First-principles data

Crystal; System; Functional; Remark; Result
bare Ta(110); "C atom (bonded to O and Mo; one of 2 alike) of intact adsorbed Mo(CO)6, coverage 0.81 per nm²"; r²SCAN ΔSCF on r²SCAN+rVV10 geometries; its lab check passed, but had no case like this; C 1s BE (vs. E_F, one-point calibration to experiment) 285.79 eV
am-SiO2 with a surface F concentration of 4.1 at./nm²; "C atom (bonded to 3 H and O; one of 4 alike) of intact adsorbed Hf(OMe)4, coverage = 0.69/nm2"; PBEsol ΔSCF on r²SCAN+rVV10 geometries; "its lab check passed, but had no case like this; one small patch, and a learned potential made the glass; the surface is metastable, as it has a lower form; at best metastable, as a reacted form is lower"; C 1s core ionization energy (relative to the vacuum level of the surface with no adsorbate, calibrated using one experimental peak) 292.28 eV
surface-hydroxylated anatase TiO2(001) (4.7 OH_t/nm²); "C atom (in C2H8NOTi; bonded to 3 H and N; one of 2 alike) of the adsorbed product of the step (O)2Ti(NMe2)2* + H2O → (O)2Ti(NMe2)(OH)* + HNMe2 (earlier: Ti(NMe2)4 binds at O-H and loses NMe2 as HNMe2, then the grafted group loses NMe2 as HNMe2 to another O-H), coverage = 0.78/nm2"; HSE06 ΔSCF on r²SCAN+rVV10 geometries; "its lab check passed, but had no case like this; the real surface's full reconstruction is left out; one NMe2 had taken a further hydrogen beforehand, which the equation doesn't show; the product may have lower forms"; C 1s core ionization energy (relative to the vacuum level of the surface with no adsorbate, calibrated using one experimental peak) 292.25 eV
Si(100)-(2×1) with every dimer capped by one OH and one H, the OH groups aligned on one side of the row; "C atom (in a molecule with no bond to the surface; bonded to H, C and N; C-C 1.37 Å, C-N 1.37 Å) of intact adsorbed imidazole, coverage = 0.85/nm2"; HSE06 ΔSCF on r²SCAN+rVV10 geometries; the surface is metastable, as it has a lower form; C 1s core ionization energy (relative to the vacuum level of the surface with no adsorbate, calibrated using one experimental peak) 291.05 eV
HfO2 (amorphous, 6.7 surface OH per nm²); C atom (bonded to 3 H and N) of intact adsorbed MeNH2, coverage = 0.84/nm2; PBEsol ΔSCF on r²SCAN+rVV10 geometries; "its lab check passed, but had no case like this; one small patch, and a learned potential made the glass"; C 1s core ionization energy (relative to the vacuum level of the surface with no adsorbate, calibrated using one experimental peak) 290.70 eV
hydroxylated α-Al2O3(0001) termination with 15.3 μ-OH/nm²; "C atom (in C6H14O3V; bonded to H, O and 2 C; one of 2 alike) of the adsorbed product of the step O-H* + VO(OiPr)3 → O-VO(OiPr)2* + iPrOH, coverage = 0.73/nm2"; HSE06 ΔSCF on r²SCAN+rVV10 geometries; "its lab check passed, but had no case like this; the product may have lower forms"; C 1s core ionization energy (relative to the vacuum level of the surface with no adsorbate, calibrated using one experimental peak) 291.28 eV
clean (10-10) surface of β-Si3N4; "C atom (in CH3; bonded to 3 H, and to Si of the surface; one of 2 alike) of reacted InMe3 (split into CH3In (on N) and 2 × CH3 (on Si)), coverage = 0.76/nm2"; r²SCAN ΔSCF on r²SCAN+rVV10 geometries; "its lab check passed, but had no case like this; other products may be lower"; C 1s core ionization energy (relative to the vacuum level of the surface with no adsorbate, calibrated using one experimental peak) 290.34 eV
pristine bixbyite-type In2O3(111); "C atom (bonded to 2 H, N and C; C-N 1.48 Å, C-C 1.52 Å) of intact adsorbed Hf(NEtMe)4, coverage = 0.56/nm2"; PBEsol ΔSCF on r²SCAN+rVV10 geometries; its lab check passed, but had no case like this; C 1s core ionization energy (relative to the vacuum level of the surface with no adsorbate, calibrated using one experimental peak) 291.11 eV